DFT results

According to DFT-PBEsol, Si₃C₄P [No. 215] has a density of 3.37 g/cm³, an energy above competing phases of 156 meV/atom and a states at Fermi level of 0.14 per eV per atom. At the DFT-r2SCAN level, BiHfTi2O8 [P-42m] shows a density of 6.29 g/cm³, an energy above competing phases of 132 meV/atom and a cohesive energy of 6.16 eV/atom. At the DFT-r2SCAN level, NaZnAlS₃ [No. 31] shows a density of 2.79 g/cm³, an energy above competing phases of 44 meV/atom and a cohesive energy of 3.73 eV/atom. According to DFT-r2SCAN, Sc₃BN [No. 156] has a density of 3.40 g/cm³, an energy above competing phases of 249 meV/atom, a cohesive energy of 5.52 eV/atom and a states at Fermi level of 0.26 per eV per atom. According to r2SCAN+rVV10, MgAl2SiP4 [I-4] has a density of 2.32 g/cm³, an energy above competing phases of 37 meV/atom and a cohesive energy of 4.12 eV/atom. According to r2SCAN+rVV10, HgB₂Se₂ [No. 164] has a density of 6.78 g/cm³, an energy above competing phases of 71 meV/atom and a cohesive energy of 3.91 eV/atom. At the r2SCAN+rVV10 level, PF₃ (phosphorus trifluoride) [No. 160] shows a density of 2.17 g/cm³, an energy above competing phases of 38 meV/atom and a cohesive energy of 4.04 eV/atom. At the r2SCAN+rVV10 level, rock salt cesium hydride shows a density of 3.58 g/cm³ and a cohesive energy of 1.85 eV/atom. When it is measured, the density is 3410 kg/m³ (298 K) and the cohesive energy is 82.7 kcal/mol (298 K). According to DFT-r2SCAN, KAsP₂S₆ [No. 1] has a density of 2.21 g/cm³ and a cohesive energy of 3.30 eV/atom. According to DFT-PBEsol, Ta₄ReSi₃ [No. 140] has a density of 13.64 g/cm³, an energy above competing phases of 22 meV/atom and a states at Fermi level of 0.55 per eV per atom. At the DFT-r2SCAN level, YWB₄ [No. 55] shows a density of 8.25 g/cm³, an energy above competing phases of -44 meV/atom and a cohesive energy of 6.78 eV/atom. At the DFT-r2SCAN level, ordered NiGa₀.₅Al₀.₅ [No. 187] shows a density of 6.43 g/cm³, an energy above competing phases of 83 meV/atom, a cohesive energy of 4.38 eV/atom and a states at Fermi level of 0.36 per eV per atom. At the r2SCAN+U level, Cs2Li3VO4 [Ibam] shows a density of 4.39 g/cm³ and an energy above competing phases of 81 meV/atom. According to DFT-r2SCAN, CaScO₂ [No. 227] has a density of 4.01 g/cm³, an energy above competing phases of 91 meV/atom, a cohesive energy of 6.09 eV/atom and a states at Fermi level of 0.32 per eV per atom. At the r2SCAN+rVV10 level, Tl₃TmF₆ [No. 14] shows a density of 7.63 g/cm³ and an energy above competing phases of 55 meV/atom. At the DFT-r2SCAN level, La6Ni3Pd3P16S [P-43n] shows a density of 5.60 g/cm³, an energy above competing phases of 16 meV/atom, a cohesive energy of 4.78 eV/atom and a states at Fermi level of 0.16 per eV per atom. According to r2SCAN+rVV10, Zn₂AsBr [No. 122] has a density of 4.85 g/cm³, an energy above competing phases of 17 meV/atom and a cohesive energy of 2.46 eV/atom. At the DFT-r2SCAN level, Mg₃Mo₅Rh₄ [No. 123] shows a density of 8.81 g/cm³, an energy above competing phases of 61 meV/atom, a cohesive energy of 4.83 eV/atom and a states at Fermi level of 0.60 per eV per atom. At the DFT-r2SCAN level, Sc2CO [R-3m] shows a density of 4.09 g/cm³, an energy above competing phases of 20 meV/atom, a cohesive energy of 6.74 eV/atom and a states at Fermi level of 0.02 per eV per atom. According to r2SCAN+rVV10, Sn3Ge4Si [C2] has a density of 5.32 g/cm³, an energy above competing phases of 38 meV/atom and a cohesive energy of 3.89 eV/atom. According to DFT-r2SCAN, KBaCu [No. 164] has a density of 2.77 g/cm³, an energy above competing phases of 8 meV/atom, a cohesive energy of 2.28 eV/atom and a states at Fermi level of 0.72 per eV per atom. According to DFT-r2SCAN, BaZnF₄ (barium zinc fluoride) [No. 36] has a density of 5.21 g/cm³, an energy above competing phases of 2 meV/atom and a cohesive energy of 4.58 eV/atom. According to DFT-r2SCAN, ScVCoB₆ [No. 55] has a density of 4.91 g/cm³, an energy above competing phases of -4 meV/atom, a cohesive energy of 6.32 eV/atom and a states at Fermi level of 0.41 per eV per atom. According to DFT-r2SCAN, Ag2ZnSiTe4 [I-4] has a density of 5.70 g/cm³, an energy above competing phases of -7 meV/atom and a cohesive energy of 2.85 eV/atom.